{"formula": "oxygen interstitial close to the amorphous HfO2/amorphous In2O3 interface", "case": "a-HfO2 side, 0.3 Å from interface 2, nearest neighbors 1 Hf and 2 O (q = +2), 3 Hf (q = -2)", "xc": "TASK", "remark": "one site in one model; one charge is only metastable; the glass itself may hold the carrier; the same calculation in HSE06 missed its lab check", "defect level (+2/0) above EV of a-In2O3 [eV]": -0.08, "defect level (+1/0) above EV of a-In2O3 [eV]": -0.19}